DFT results

Calculations on hexagonal Bi<sub>4</sub>SrSi<sub>3</sub>O<sub>13</sub> (space group P6<sub>3</sub>, hexagonal) with DFT (r2SCAN) yield an energy of formation of -2.29 eV per atom.
Calculations on rhombohedral Cr<sub>3</sub>GaMg<sub>2</sub>S<sub>8</sub> (space group R-3m, rhombohedral) with DFT (r2SCAN) yield a gap slope with pressure of 4.1 meV/GPa, a calculated gap slope with log volume of -0.35 eV, a calculated least direct gap slope with log volume of -0.59 eV, a log moment slope with log volume of 0.37 and a hydrostatic bulk modulus of 86.6 GPa.
With r2SCAN+rVV10, we obtain for monoclinic C<sub>13</sub>H<sub>20</sub>Cl<sub>2</sub>N<sub>2</sub>Ru (space group Cc, monoclinic) a mean Bader basin volume (N) of 13.0 Å³, a mean Bader basin volume (H) of 6.1 Å³, a mean Bader basin volume (Ru) of 12.6 Å³, a mean Bader basin volume (C) of 9.6 Å³ and a mean Bader basin volume (Cl) of 28.5 Å³.
With hybrid DFT (HSE06), we obtain for triclinic C<sub>10</sub>H<sub>2</sub>Cl<sub>4</sub>F<sub>3</sub>NO<sub>2</sub> (space group P-1, triclinic) a calculated least direct gap of 3.63 eV and a calculated band gap with spin-orbit coupling of 3.61 eV.